La substituting for Mo (12-fold site) in Mo3B2 [P4/mbm] (1 in 18) was studied in DFT (PBEsol), where its unit-cell parameter a equals 6.054 Å, its unit cell dimension c equals 3.151 Å, its average distance from the dopant site to its 12 nearest neighbors equals 2.724 Å and its relative change in volume per atom equals 3.205 %.
Sc$_8$RuCu$_2$ [C2/m, monoclinic] was studied in r2SCAN meta-GGA, where its unit-cell parameter a equals 15.83 Å, its lattice parameter b equals 4.756 Å, its unit cell dimension c equals 6.268 Å, its theoretical density equals 4.389 g/cm3, its average distance from each atom to its closest neighbor equals 2.611 Å and its β (conventional cell) equals 109.5 °.
An Au dopant on a Mg site (14-fold site) in BaMg$_6$Al$_2$ [P4/mmm, tetragonal] (4.17% Au substitution) was studied in r2SCAN meta-GGA, where its unit-cell parameter a equals 4.775 Å, its unit cell dimension c equals 9.796 Å, its average distance from the dopant site to its 14 nearest neighbors equals 3.196 Å and its relative change in volume per atom equals -1.548 %.
A Se dopant on a Cu site in delafossite LaCuO$_2$ (1 of 8 replaced) was studied in r2SCAN meta-GGA, where its unit-cell parameter a equals 3.860 Å, its unit cell dimension c equals 17.00 Å, its average distance from the dopant site to its 2 nearest neighbors equals 2.028 Å and its relative change in volume per atom equals 1.042 %.